We ran HSE12s on BaAu2ZnGa (I-4m2) and found that its calculated energy band gap is 0.00 eV.
When La2NiRhGe6 (Amm2) is calculated with GAM, the calculated energy band gap is 0.00 eV.
We ran DFT (PBEsol) on Pt4AgTiCu4 (Pmmm) ((100)-plane biaxial strain: -4.5%) and found that its calculated energy band gap is 0.00 eV.
We ran DFT-LDA on MgPd2Cu (P4/mmm) and found that its calculated energy band gap is 0.00 eV.
When CaZn4Se4Te (Imm2) (shear strain of +1.5% between the [100] and [010] directions) is calculated with DD-r2SCANH+SOC, the calculated energy band gap is 2.24 eV.
When K2CaCdP2 (P-4m2) is calculated with DFT (PBEsol), the calculated energy band gap is 1.04 eV.
When ordered InAs0.25P0.25Sb0.5 (Cm) (shear strain of +3.6% between the [010] and [100] directions) is calculated with HSE06 hybrid DFT, the calculated energy band gap is 0.28 eV.
When tungsten(IV) sulfide (R-3m) is calculated with r2SCAN+D3(BJ), the calculated energy band gap is 0.00 eV. When WS2 (2H, P63/mmc) is measured, the band gap is 1.4 eV (bulk, indirect).
We ran r2SCAN+D3(BJ) on ordered K1.5Na1.5H2F (Cm) and found that its calculated energy band gap is 3.76 eV.
When BeZnSeTe (Pmm2) (+0.5% uniaxial strain along [001]) is calculated with HSE06 hybrid DFT, the calculated energy band gap is 2.33 eV.
We ran BLYP on Ga6N5As (P31m) and found that its calculated energy band gap is 1.07 eV.
We ran HISS on MgCdZn2O4 (P-42m) and found that its calculated energy band gap is 3.28 eV.